DFT results

Crystal	Method	Remark	Distance to the nearest Cu atom (at the easiest hop's saddle) [Å]	Height above the clean surface's outermost atom (at the easiest hop's saddle) [Å]	Bader charge (at the easiest hop's saddle) [e]	Magnitude of its Hirshfeld spin moment (at the easiest hop's saddle) [μB]
a single Cu adatom on Cu(111) with Ru in a quarter of its top layer	PBEsol	the added element's arrangement is assumed	2.32	1.75	0.09	0.00